Simulation summary

According to r²SCAN+rVV10, a C atom (bonded to H and 2 C) of intact adsorbed acetylacetone (enol) on amorphous HfO2 bearing 6.7 OH groups per square nanometer (coverage 0.84 per nm²) (remark: one small patch, and a learned potential made the glass) has a d(C–H) of 1.08 Å, a smallest bonded C–C distance of 1.37 Å, a longest C–C bond length of 1.42 Å and a height relative to the topmost heavy atom of the surface before adsorption of -0.1 Å. At the r²SCAN level, Al at the Σ9 (221)[1-10] symmetric tilt grain boundary in fcc Cu (most stable site, one solute atom per 0.77 nm²) shows a distance from the Al solute to the nearest Cu atom of 2.49 Å, a Q_Bader(Al solute) of 1.70 e and a V_Voronoi of the Al solute of 12.4 Å^3. At the HISS level, an N vacancy near the interface of Si3N4 deposited on the polar faces of GaN (4.0 Å into the amorphous Si3N4 from interface 2, the N face, (000-1), of GaN against Si3N4, at a site bonded to 3 Si) (remark: one site in one model; the defect moves or rebonds away from this site; the same calculation in HSE06 missed its lab check) shows an ε(+1/-1) − E_VBM, GaN of 3.47 eV. According to HSE06-D3(BJ)//r²SCAN+rVV10, the reaction [C5H7O2]* + Mo(C6H6)2 → [C5H7O2]Mo(C6H6)* + C6H6 at a full inhibitor layer of acetylacetone (enol) (bound by Hacac + OH* → C5H7O2* + H2O; 3.6 per nm²) on amorphous Al2O3 surface bearing 7.2 OH groups per nm² (1.11 nm² cell) (remark: not checked against measurements; a structure isn't fully relaxed; from a constrained structure, not a true saddle; one patch of a glass that a learned potential made; the slab has a lower form; the top may be a constrained point on the way into the layer; the true top may be higher) has an apparent activation energy relative to the separated reactants of 1.50 eV. According to r²SCAN, Sn at the Cu(111)/bcc Ta(110) coincidence interface (one solute atom per 0.78 nm², matched at 14:10 surface cells, rotated by 10.2°, Ta strained by 3.1% and -2.7%) (remark: not checked against measurements; an idealized interface, with no sites tried inside the Ta; the conductor would break within itself first) has a solute segregation energy to the free Cu fracture surface relative to a substitutional site in bulk Cu (negative if bound) of -1.48 eV. According to transition-state theory on HSE06-D3(BJ)//r²SCAN+rVV10, trimethoxy(propyl)silane adsorbed on amorphous SiO2 surface bearing 4.1 OH groups per nm² (1.45 nm² cell) (remark: not checked against measurements; one patch of a glass that a learned potential made; the slab has a lower form) has an activation energy of non-dissociative desorption at 250 °C (Arrhenius) of 1.44 eV, a log10 of the molecular desorption rate constant in s⁻¹ at 150 °C of 3.4, a log10 of the molecular desorption rate constant in s⁻¹ at 250 °C of 6.7, a log10 of the molecular desorption rate constant in s⁻¹ at 350 °C of 8.9 and a log10 of the molecular desorption rate constant in s⁻¹ at 450 °C of 10.5. At the harmonic transition-state theory on r²SCAN+rVV10//rev-vdW-DF2 level, SiI3CH3* → SiI2CH3* + I* on Mo(110) (remark: the same calculation in rev-vdW-DF2 missed its lab check on barriers; it probably has a faster way to split; no saddle, as the path falls straight to the products; a reactant or product has no intact minimum; further bonds break past the saddle) shows a base-10 logarithm of the per-site reverse rate constant in s⁻¹ at 300 °C and unit coverages of -9.7. At the GGA-PBEsol level, diffusion of the Mo self-interstitial along the coincidence interface of tetragonal MoSi2(110) with β-Si3N4(0001) (matched at 3:1 surface cells, rotated by 29.9°, Si3N4 strained by 3.1% and 2.8%) (remark: the same calculation in r2SCAN missed its lab check; an idealized interface; metastable, as the host can rebuild around the defect; a path might leave an antisite behind) shows an activation energy for migration along [-111] of 2.71 eV, an in-plane hopping barrier perpendicular to [-111] of 2.71 eV, a lowest-direction migration energy relative to bulk of 1.48 eV and a migration barrier in the easiest direction minus the bulk's, plus the segregation energy of -5.70 eV. According to r²SCAN, F migration by the interstitial mechanism in HfZrO4 in Pc (an ordered alloy, path: the lowest for long-range travel along one line, charge -1) (remark: a rival form or path lies close; not checked against measurements) has a migration volume (positive if pressure raises the barrier) of -0.1 Å^3, a strain derivative of the migration barrier for biaxial strain in the (001) plane (tensile positive) of 76 meV/% and a strain derivative of the migration barrier for uniaxial stress along [100] (tensile strain positive) of 13 meV/%. At the TASK level, oxygen-vacancy–nitrogen complex near the interface of an amorphous Al2O3 film on amorphous InGaZn4O7 (1.9 Å into the amorphous Al2O3 from interface 1) (remark: one site in one model; includes a wider rearrangement of the stack; the same calculation in HSE06 missed its lab check) shows an ε(+4/0) − E_VBM, a-InGaZn4O7 of 0.81 eV. According to transition-state theory on r²SCAN+rVV10, the reaction Ge-O + H2O → Ge-OH + H-O of one molecule with one Ge-O bond in amorphous GeO2 (at one 1.75 Å bond picked as typical, with the attacked Ge bonded to 4 O, and the leaving O to 2 Ge at an angle of 122° to the bond) (remark: not checked against measurements; a learned potential made the glass; other bonds change too; the attacked bond doesn't fully break; no tunnelling or back reaction) has a log₁₀ k_eff (effective rate per bond in s⁻¹, equilibrium with 1 bar gas, 400 °C) of -0.9 and a log₁₀ k_eff (effective rate per bond in s⁻¹, equilibrium with 1 bar gas, 900 °C) of 1.6. At the rev-vdW-DF2 level, Ti(CH2) adsorbed on Al-terminated γ-TiAl(110) shows a shortest adsorbate-surface Ti-Ti bond length of 2.42 Å, a d_min(Ti–Al), adsorbate Ti to surface Al of 2.68 Å, a d_min(C–Al), adsorbate C to surface Al of 2.14 Å, a r(Ti–C) within the adsorbate of 2.04 Å, a r(Ti–H) within the adsorbate of 2.04 Å and a longest intra-adsorbate C-H bond length of 1.14 Å. At the rev-vdW-DF2 on r²SCAN+rVV10 geometries level, one W atom on free-standing pristine monolayer GaSe (remark: the same calculation in r2SCAN+rVV10 missed its lab check) shows a depth of the deepest binding site below the free-atom energy (positive if bound) of 4.67 eV. According to ωB97M-V//ωB97X-D3(BJ), the gas-phase dissociative ionization e⁻ + Ru(C4H6) → Ru + 1,3-C4H6⁺ + 2 e⁻ (ligand: butadiene) (remark: not checked against measurements; unsure, as CCSD(T) disagrees; an atom's spin-orbit lowering may be too small) has a minimum energy thermochemically required for the reaction at 0 K of 11.07 eV. At the r²SCAN+rVV10 level, Ru adatom on free-standing 1H-WSe2 monolayer with a W monovacancy (where it lands from below) shows a Ru Bader charge of 0.31 e, a Ru magnetic moment (Hirshfeld) of 0.08 μ_B, a total spin magnetic moment of 2 μ_B and a minimum Ru–Se distance of 2.28 Å. At the ωB97X-D3(BJ) level, gaseous AlH2(NHtBu)⁺ (doublet, cation of: (tert-butylamido)dihydridoaluminium) shows a Hirshfeld charge of the aluminum atom of 0.63 e, a Hirshfeld charge of each terminal hydrogen attached directly to the central aluminum of -0.11 e, a Hirshfeld charge on the tert-butylamido ligand of 0.60 e, an integrated spin density on the Al atom (Hirshfeld partitioning) of 0.04, a Hirshfeld spin population ρ_spin of each single-atom H substituent on the central Al of 0.02 and a Hirshfeld spin population on the tert-butylamido ligand of 0.92. According to RPBE, Si substituting for W at the coincidence interface of tetragonal WSi2(110) with N-terminated TiN(111) (one antisite atom per 0.71 nm², matched at 4:9 surface cells, rotated by 0.2°, TiN strained by 1.2% and 0.4%) (remark: not checked against measurements; an idealized interface, with no sites tried inside the TiN; the antisite atom relaxes over 1 Å off that site) has an E_seg at the most stable segregation site, relative to a substitutional site in bulk WSi2 (negative if bound) of -4.69 eV. According to ωB97M-V/SMD//B3LYP-D4, the aqueous cleavage of the Si-Si bond of Si(SiH3)2(OH)-SiH3 (a cluster model of silicon) by water (helped by NH3) (3 further explicit waters, etchant at 1 mol/L, associative path) (remark: this method missed its lab check) has an electronic energy of the entrance-channel complex relative to the separated-reactant asymptote of -46.4 kJ/mol, an electronic energy of the first saddle point (Si–O bond making with H transfer) relative to the separated-reactant asymptote of 8.8 kJ/mol, a ΔEel (separated reactants → INT1 adduct) of -19.8 kJ/mol, an INT2 electronic energy relative to infinitely separated reactants (bond broken, new substituent on the central atom) of -25.7 kJ/mol, an electronic energy of the third transition state (hydrogen transfer) with respect to the separated reactants of -13.7 kJ/mol and an electronic energy of the product complex relative to the isolated reactants of -124.4 kJ/mol. At the r²SCAN+rVV10 on rescaled rev-vdW-DF2 geometries level, inward diffusion of O at the Si-terminated MnP-type RhSi(011) surface (axes b < a < c, 1.3 O atoms/nm², from its most stable site on the surface to that up to 2.15 Å deep) (remark: not checked against measurements) shows an overall barrier height excluding zero-point energy of 2.81 eV. At the HSE level, As on Zn's site in wurtzite ZnO in P63mc (charge +1) shows a d_As–O (2 nearest O) of 1.83 Å, a harmonic arsenic–oxygen stretch constant for the 2 closest oxygen atoms of 13.7 eV/Å², an interatomic distance r(As–O) to the 3rd closest O atom of 1.85 Å, an As–O bond-stretching force constant k (3rd closest O atom) of 12.1 eV/Å², an As–O distance (4th nearest O atom) of 2.62 Å and a k_stretch(As–O) for the 4th nearest O of -0.3 eV/Å². According to B2GP-PLYP-D3(BJ)//ωB97X-D3(BJ), gaseous Ga(NEtMe)3 (name: tris(ethylmethylamido)gallium) has an ionisation energy (vertical) of 7.54 eV. According to rev-vdW-DF2//r²SCAN+rVV10, Hf(NMe2)4 adsorbed on bare InP(110) (coverage 0.68 per nm², intact) (remark: the same calculation in r2SCAN+rVV10 missed its lab check) has an adsorption energy E_ads (negative = exothermic) of -1.65 eV. According to B3LYP-D4/C-PCM, the solute GaCl2(H2O)-AsH2 in liquid H2O (before any attack on the bond shown by the dash) has a Ga–As(leaving group) distance of 2.421 Å. According to rev-vdW-DF2, the SiH-covered Si-terminated (10-11) surface of hexagonal MoSi2 (1.07 nm² cell) (remark: not checked against measurements) has an average formation energy per adsorbate at a coverage of 13.1 nm⁻², relative to gas-phase SiH4 and H2 of -0.18 eV and an average formation energy per adsorbate at a coverage of 14.1 nm⁻², relative to gas-phase SiH4 and H2 of -0.09 eV. According to r²SCAN with spin–orbit coupling, Ti2GaC MAX phase in P6_3/mmc (r2SCAN structure) has an areal ballistic conductance for transport normal to the (0001) plane of 0.184 ×10¹⁵ S/m², an areal ballistic conductance for transport normal to the (10-10) plane of 0.538 ×10¹⁵ S/m², an areal ballistic conductance for transport normal to the (11-20) plane of 0.514 ×10¹⁵ S/m² and an areal ballistic conductance for transport normal to the (10-11) plane of 0.532 ×10¹⁵ S/m². At the r²SCAN+rVV10 with HSE06 band edges level, P on N's site in h-BN in P63/mmc (remark: may be too deep; the host's gap may be too narrow) shows a (0/-) level relative to the valence band maximum of 4.88 eV and a (0/-) level's depth below the conduction band minimum of 0.63 eV. At the HSE06 on r²SCAN geometries level, an O atom (bonded to 2 Ga and 1 Zn; 2.94 Å from the defect) at an O vacancy holding one H (charge +1; as H on metal; the missing O was bonded to 3 Ga; nearest metals Ga at 1.7 Å, Ga at 2.0 Å, Ga at 2.7 Å, Zn at 3.2 Å and Zn at 3.2 Å) in Ga-Zn-O in the amorphous phase (Ga:Zn at. ratio 1:1) (remark: such values missed their lab check; a learned potential made the glass) shows an electric quadrupole coupling constant C_Q of the O-17 nucleus of 5.61 MHz. According to r²SCAN, an excess Co atom in a SiC:H dielectric with 42% H (charge 0, mean over cells' lowest sites) (remark: this method missed its lab check; the glass is a bond-switching model) has a NN distance around Co of 1.76 Å. At the optB88-vdW//rev-vdW-DF2 level, the reaction Zn(Me-amd)(C2H5)* → Zn(Me-amd)* + C2H5* on Ir(111) (Me-amd: N,N'-dimethylacetamidinate) (remark: this method puts whole depositions too far uphill) shows a reaction energy with each species adsorbed separately of -0.46 eV. According to ωB97M-V/SMD//B3LYP-D4, the HF + GeH(GeH3)2(SiH3) reaction yielding GeF(GeH3)2(SiH3) + H2 in water (undissociated molecules at 1 mol/L in pure water, no explicit solvent) (remark: checked against only a few measurements; the continuum hydrates HF too weakly) has a ΔG_rxn at 25 °C of -20.9 kJ/mol and an electronic reaction energy ΔE of -15.4 kJ/mol. At the transition-state theory on rev-vdW-DF2//r²SCAN+rVV10 level, the reaction Hf(OtBu)4 → C16H35HfO4* + H* (by C-H scission; Hf(OtBu)4 = tetrakis(tert-butoxo)hafnium) at a full inhibitor layer of butanal (bound by butanal → C4H7O* + ½ H2; 3.8 per nm²), less one molecule per cell, on bare Ru(0001) (1.57 nm² cell, gas at 10 Pa) (remark: not checked against measurements; with estimated vibrations) shows an Ea(from adsorbed state, 250 °C) in the Arrhenius rate law of 0.81 eV, a log10 of the rate constant from the adsorbed state in s⁻¹ at 250 °C of 3.6, a log10 kr (reverse reaction, kr in s⁻¹) at 250 °C of 6.7 and a log10 of the fraction of impinging molecules that react at 250 °C of -8.7. According to PBEsol on rescaled r²SCAN geometries, F at an interstitial site (F_i) in Mo3Si in Pm-3n (another low site, F next to 1 Si and 3 Mo, 1.35 Å from the nearest ideal Si site) (remark: not checked against measurements) has an E − E_ref (no ZPE, ref. = most stable site in r2SCAN, with F adjacent to 1 Si + 3 Mo) of 0.01 eV.